DFT results

Calculations on bulk AlP (F-43m) in which Be substitutes for 6.25% of the Al (N_Be = 1.5×10²¹ cm⁻³) (neutral dopants arranged periodically, cell fixed to the undoped r2SCAN cell) with r2SCAN (remark: not checked against measurements) yield a change in the hole Fermi energy due to spin-orbit coupling (measured down from the valence band edge, rigid-band undoped host, same hole count) of 0.019 eV.